Calculated properties

PBEsol predicts that an adsorbed manganese cluster of 4 atoms on the clean Ti-terminated TiN(111) surface (minimum-energy configuration found, non-reacted with the surface) (remark: the same calculation in r2SCAN+rVV10 missed its lab check; the slab's magnetism may be an artefact) has a binding energy per atom against isolated adatoms (positive if bound) of 0.36 eV, an energy to detach one atom as an isolated adatom of 0.36 eV, a binding energy per atom against free atoms (positive if bound) of 3.82 eV and an energy to split into adsorbed clusters of 2 and 2 atoms of 0.75 eV.